Simulation summary

CH3 adsorbed on Ta-precovered (17.9 nm⁻²) Al-terminated Al3Ta(110), supercell area of 1.4 nm² | rev-vdW-DF2 | smallest bond length between C of the adsorbate and Ta of the surface 2.31 Å | longest intra-adsorbate C-H bond length 1.13 Å